{"formula": "Mo4Ni3", "sg": "P6/mmm", "xc": "vdW-DF3-opt1", "average DOS within approximately ±0.2 eV of the Fermi level [states/eV per atom]": 1.128}
{"formula": "Al2 As2 In1 N1", "sg": "P3m1", "case": "-1% biaxial strain in the (0001) plane", "xc": "DFT-r2SCAN", "computed energy gap [eV]": 0.00}
{"formula": "Ga1 V1 Zn2", "sg": "C2/m", "xc": "r2SCAN+SOC", "atomic volume [Å3/atom]": 13.7}
{"formula": "shcherbinaite (vanadium pentoxide)", "case": "-1.5% biaxial strain in the (100) plane", "xc": "r2SCAN+rVV10", "total energy per atom referenced to zero strain [meV/atom]": 2.523, "mean in-plane stress (negative in compression) [GPa]": -2.261}